DFT results

At the rev-vdW-DF2 level, Ta(NtBu)(NEt2)3 adsorbed on bare cubic TaN(100), distorted (coverage 0.43 per nm², intact) (remark: the thin slab distorts; the surface is metastable, as it has a lower form) shows a shortest bond from adsorbate Ta to surface N of 1.93 Å.